D03 Ta3W (Fm-3m, cubic) by r²SCAN => volume 17.4 Å³/atom
GeMg2O8Sn2 (C2, monoclinic) by r2SCAN+D3(BJ)-ATM (remark: doubtful) => hole mass (harmonic mean over directions) 2.622 m_e
Bi3GaSe6 (R3m, rhombohedral) by GFN1-xTB (tight binding) => lowest optical phonon at the zone centre (negative if imaginary) 12.34 cm⁻¹
HfZr2 (P6/mmm, hexagonal) by PET-OMat-S (machine-learned potential) (remark: without LO-TO splitting) => top optical phonon 120 cm-1
CuPdSc (Cmcm, orthorhombic) by r²SCAN => volume 16.3 Å³/atom
Ge2Si3Sn3 (Cm, monoclinic) by HSE06 => energy of formation 0.12 eV/atom
HfZrSnSe6 (P312) by PET-OMat-S+D3(BJ) (machine-learned potential) (remark: without LO-TO splitting) => top optical phonon 236 cm-1
At2H4KLi5 (C222, orthorhombic) by optB88-vdW => energy of formation -0.66 eV/atom
Cu3Au-type Ir3Ti by vdW-DF2 => calculated band gap 0.00 eV
LaMgPd2Zn (I-4m2) by r2SCAN+SOC => energy of formation -0.68 eV/atom
Al2BAs3 (I-4m2), +0.75% biaxial strain in the (001) plane by DSH => calculated smallest direct gap 1.576 eV
SrZn3Si (I4mm) by PBEsol => lowest optical phonon at the zone centre (negative if imaginary) 93.59 cm⁻¹, resistivity from phonons at 300 K (in the basal plane) 13.67 μΩ cm, resistivity from phonons at 300 K (along c) 12.98 μΩ cm, electron-phonon coupling constant λ 0.353, electrons' mean free path at 300 K 10.75 nm
Mn2V (I4/mmm, tetragonal) by optB88-vdW => density of states within about 0.2 eV of the Fermi level 1.196 states/eV per atom, mean Fermi velocity 3.055 10⁵ m/s
CdPb5S6 (C2/m, monoclinic) by HSE06 => energy of formation -0.57 eV/atom
Ag2Ba3Mg (P4/mmm, tetragonal) by r2SCAN+SOC => density of states within about 0.2 eV of the Fermi level 0.972 states/eV per atom
HfSe5 (Cmcm, orthorhombic) by optB88-vdW => highest zone-centre vibration of the computed cell 277.7 cm⁻¹
AgF4Sc (P4/mmm, tetragonal) by DD-PBE0 => calculated smallest direct gap 6.733 eV
AuO2Rh (P6_3/mmc, hexagonal) by SevenNet-l3i5 (machine-learned potential) => elastic constant C44 30.98 GPa, Poisson's ratio (Hill average) 0.390, longitudinal speed of sound in a polycrystal 4.544 km/s, transverse speed of sound in a polycrystal 1.927 km/s, elastic Debye temperature 273.9 K
α2-GaTi3 by TM (remark: doubtful: it includes the strain energy of another functional's geometry) => energy of formation -0.37 eV/atom
HfOsP (P-62m) by PET-MAD-S 1.6 (machine-learned potential) => volume 15.1 Å³/atom
Hf2Sn3S10 (P-3m1) by r2SCAN+D3(BJ) => lowest optical phonon at the zone centre (negative if imaginary) 13.56 cm⁻¹
HfTe (P-6m2) by LDA => calculated band gap 0.00 eV
Al6As5Sb (P3m1, trigonal), biaxially strained by -1.5% in the (0001) plane by r²SCAN => energy relative to the unstrained cell 5.599 meV/atom, mean in-plane stress, positive in tension -2.547 GPa
CrIn2O8Sb (Cmmm, orthorhombic) by M06-SX => calculated band gap 1.66 eV
monoclinic Ba2BiO6Sb by r²SCAN => static permittivity 29.9
Au2NiSr (R3m, rhombohedral) by WC => density of states within about 0.2 eV of the Fermi level 0.552 states/eV per atom, mean Fermi velocity 5.054 10⁵ m/s
SiZn2 (Immm, orthorhombic) by PBEsol => elastic Debye temperature 215.8 K
Al2AsGa2Sb3 (P3m1, trigonal) by optPBE-vdW => density of states within about 0.2 eV of the Fermi level 0.039 states/eV per atom
Ag2Cu3Pt (P2/m, monoclinic) by optB86b-vdW => calculated band gap 0.00 eV
Pd6Pt2Ag (Immm) by PBEsol => volume 14.8 Å³/atom
Au4GaHg3Mg4 (P-43m, cubic) by AM05 => lowest optical phonon at the zone centre (negative if imaginary) 43.87 cm⁻¹
AsCs2H4P (Imm2, orthorhombic) by LDA => hole mass (harmonic mean over directions) 0.569 m_e, shear modulus (Hill average) 11.79 GPa, Young's modulus (Hill average) 29.16 GPa, highest zone-centre vibration of the computed cell 2263 cm⁻¹, energy of mixing from CsH2As and CsH2P in the Amm2 structure 1.136 meV/atom, Poisson's ratio (Hill average) 0.237